intermetallic PtCu2Al3 (Fmm2), under 4.5 GPa by DFT (r2SCAN) → a-axis length 4.603 angstrom, lattice parameter b 8.293 angstrom, c lattice constant 8.567 angstrom, crystal density 8.187 g/cc, avg. NN distance rNN 2.421 angstrom, minimum first-shell coordination distance d_min of Al 2.421 angstrom
Al2PSb (R3m) by DFT (PBE) → a-axis length 4.139 angstrom, c lattice constant 20.39 angstrom, crystal density 3.403 g/cc, avg. NN distance rNN 2.468 angstrom, minimum first-shell coordination distance d_min of Sb 2.607 angstrom, maximum distance from Sb to its first-shell neighbors 2.677 angstrom
Li2SnMoO6 (lithium tin molybdenum oxide) (R3) by DFT (PBE) → a-axis length 5.187 angstrom, c lattice constant 13.79 angstrom, crystal density 5.031 g/cc, avg. NN distance rNN 1.948 angstrom
Ti6VC2N5 (R3m), +0.5% biaxial strain in the (0001) plane by DFT (PBEsol) → a-axis length 2.997 angstrom, c lattice constant 50.80 angstrom, crystal density 5.447 g/cc, avg. NN distance rNN 2.098 angstrom, minimum first-shell coordination distance d_min of V 2.056 angstrom, maximum distance from V to its first-shell neighbors 2.097 angstrom
B2NP (Pmm2) by PBE+D3(BJ) → a-axis length 2.825 angstrom, lattice parameter b 6.739 angstrom, c lattice constant 5.032 angstrom, crystal density 2.309 g/cc, avg. NN distance rNN 1.557 angstrom
GeO6Si2 (C2), -1.2% axial strain in the [100] direction by DFT (PBE) → a-axis length 8.704 angstrom, lattice parameter b 5.012 angstrom, c lattice constant 5.589 angstrom, crystal density 3.062 g/cc, avg. NN distance rNN 1.645 angstrom, minimum first-shell coordination distance d_min of Si 1.627 angstrom
As3B2Sb (P-6m2), (0001) in-plane biaxial strain of -2% by PBE+D3(BJ) → a-axis length 3.373 angstrom, c lattice constant 24.11 angstrom, crystal density 5.148 g/cc, strain along the (0001) plane normal -0.807 %
NaLiTa2S6 (sodium lithium tantalum sulfide) (R32), under 15 GPa by DFT (PBEsol) → a-axis length 6.299 angstrom, c lattice constant 14.97 angstrom, crystal density 5.658 g/cc, avg. NN distance rNN 2.309 angstrom, minimum first-shell coordination distance d_min of Ta 2.321 angstrom, maximum distance from Ta to its first-shell neighbors 2.363 angstrom
L10 MnGa (P4/mmm), at 9 GPa by DFT (PBE) → a-axis length 2.675 angstrom, c lattice constant 3.561 angstrom, crystal density 8.124 g/cc, avg. NN distance rNN 2.598 angstrom, minimum first-shell coordination distance d_min of Ga 2.598 angstrom, maximum distance from Ga to its first-shell neighbors 2.675 angstrom
intermetallic Li2Pt7Pd7 (C2), (001) in-plane biaxial strain of +1.5% by DFT (PBEsol) → a-axis length 9.599 angstrom, lattice parameter b 5.527 angstrom, c lattice constant 9.356 angstrom, crystal density 15.11 g/cc, avg. NN distance rNN 2.697 angstrom, minimum first-shell coordination distance d_min of Pd 2.679 angstrom
BrInO3Sn (Pmmm) by DFT (PBEsol) → a-axis length 3.596 angstrom, lattice parameter b 4.001 angstrom, c lattice constant 6.594 angstrom, crystal density 6.325 g/cc, avg. NN distance rNN 2.116 angstrom, minimum first-shell coordination distance d_min of In 2.001 angstrom
Ga2SiTe (P3m1), (0001) in-plane biaxial strain of +2% by PBE+D3(BJ) → a-axis length 4.233 angstrom, c lattice constant 6.883 angstrom, crystal density 4.589 g/cc, avg. NN distance rNN 2.514 angstrom, minimum first-shell coordination distance d_min of Te 2.756 angstrom, maximum distance from Te to its first-shell neighbors 2.860 angstrom
intermetallic MnFeNi6 (P4/mmm), (001) in-plane biaxial strain of -2.4% by DFT (PBEsol) → a-axis length 3.415 angstrom, c lattice constant 7.187 angstrom, crystal density 9.173 g/cc, avg. NN distance rNN 2.415 angstrom, minimum first-shell coordination distance d_min of Mn 2.415 angstrom, maximum distance from Mn to its first-shell neighbors 2.497 angstrom
SrFe4Sb12 (Im-3) by DFT (PBE) → a-axis length 9.218 angstrom, crystal density 7.513 g/cc, avg. NN distance rNN 2.618 angstrom; vs experiment: a = 9.178 Å (filled skutterudite)
intermetallic Sc2Co3Pd3 (P63/mmc) by DFT (PBE) → a-axis length 5.499 angstrom, c lattice constant 9.008 angstrom
WMoN3F3 (Cm), +2.4% biaxial strain in the (100) plane by DFT (PBEsol) → a-axis length 7.777 angstrom, lattice parameter b 8.176 angstrom, c lattice constant 4.038 angstrom, crystal density 4.900 g/cc, avg. NN distance rNN 1.859 angstrom, minimum first-shell coordination distance d_min of N 1.696 angstrom
InGa2AlSb4 (indium gallium aluminum antimonide) (Pmm2), under 6 GPa by DFT (r2SCAN) → a-axis length 4.278 angstrom, lattice parameter b 4.284 angstrom, c lattice constant 12.12 angstrom, crystal density 5.744 g/cc, avg. NN distance rNN 2.605 angstrom, minimum first-shell coordination distance d_min of Ga 2.583 angstrom
In2SeTe, two-dimensional crystal by DFT (PBE) → a-axis length 4.238 angstrom, avg. NN distance rNN 2.779 angstrom, thickness t measured between outermost atomic centres 5.472 angstrom
tungsten mononitride (P63mc), (0001) in-plane biaxial strain of -3.6% by DFT (PBEsol) → a-axis length 2.785 angstrom, c lattice constant 6.574 angstrom, crystal density 14.87 g/cc, avg. NN distance rNN 2.009 angstrom, minimum first-shell coordination distance d_min of W 2.009 angstrom, maximum distance from W to its first-shell neighbors 2.054 angstrom; vs experiment: unstrained WN (phase not stated): density = 15940 kg/m³
NbV2WSi8 (niobium vanadium tungsten silicide) (Pmmm), under 4 GPa by DFT (PBE) → a-axis length 3.172 angstrom, lattice parameter b 6.365 angstrom, c lattice constant 7.885 angstrom, crystal density 6.293 g/cc, avg. NN distance rNN 2.556 angstrom, minimum first-shell coordination distance d_min of Si 2.494 angstrom
Fe4V4Si7 (I4/mmm) by DFT (PBE) → a-axis length 12.36 angstrom, c lattice constant 4.812 angstrom
Cd2SnZnO4 (cadmium tin zinc oxide) (Pm) by r²SCAN+D3(BJ) → a-axis length 5.810 angstrom, lattice parameter b 3.420 angstrom, c lattice constant 5.912 angstrom, crystal density 6.694 g/cc, avg. NN distance rNN 2.048 angstrom, β (conventional cell) 92.97 degrees
BaPd2P2 (barium palladium phosphide) (P4/mmm) by DFT (r2SCAN) → a-axis length 4.275 angstrom, c lattice constant 5.721 angstrom, crystal density 6.547 g/cc, avg. NN distance rNN 2.617 angstrom; vs experiment: a = 4.256, c = 5.647 Å (CeMg2Si2 type, powder)
GaAl3O6 (gallium aluminum oxide) (Cm), +2% axial strain in the [100] direction by DFT (PBE) → a-axis length 12.34 angstrom, lattice parameter b 2.968 angstrom, c lattice constant 5.690 angstrom, crystal density 4.047 g/cc, avg. NN distance rNN 1.812 angstrom, minimum first-shell coordination distance d_min of O 1.774 angstrom